First-principles data

NbF5 adsorbate on Si-terminated NbSi2(10-12) bearing 13.7 F atoms nm⁻², 1.53 nm² of surface per periodic cell | rev-vdW-DF2 (remark: the surface itself rearranges; an adsorbed state may be short-lived; it may split as it lands; may include a further rebuilding of the surface) | longest intra-adsorbate Nb-F bond length 1.91 Å